First-principles data

Q: What does r²SCAN+rVV10 give for a C atom (bonded to H and 2 C; one of 3 alike) of intact adsorbed pyridine on hydroxylated anatase TiO2(001), with 4.7 terminal OH per nm² (coverage 0.78 per nm²) (remark: the real surface's full reconstruction is left out)?
A: The bond length C-H is 1.08 Å, the shortest bond length C-C is 1.38 Å, the longest bond length C-C is 1.39 Å and the height above the adsorbate-free surface's top heavy atom is 2.5 Å.

Q: What does HSE06 give for Sn substituting for Se (Sn_Se) in cubic MgZn3Se4 (space group No. 215) (an ordered alloy) (remark: a charge may not be stable; the host's gap may be too narrow)?
A: The transition level above valence band (+3/+2) is 0.79 eV, the transition level below conduction band (+3/+2) is 1.85 eV, the transition level above valence band (+2/+1) is 0.92 eV, the transition level below conduction band (+2/+1) is 1.72 eV, the transition level above valence band (+1/0) is 1.16 eV and the transition level below conduction band (+1/0) is 1.48 eV.